DFT results

Q: What does r²SCAN + spin-orbit coupling give for As2CuNa5 (space group P63/mmc)?
A: The energy separation of the spin-split valence bands is 0.00 meV, the VB spin-splitting coefficient α is 0.00 eV Å, the conduction-band spin splitting is 0.00 meV and the spin-splitting strength α in the conduction band is 0.00 eV Å.

Task: estimate the HSE06 hybrid DFT result for Ge2O7ThYb (space group C2).
Answer: calculated minimum direct band gap 0.91 eV, calculated fundamental gap including spin–orbit effects 0.39 eV and calculated SOC-corrected minimum direct gap 0.43 eV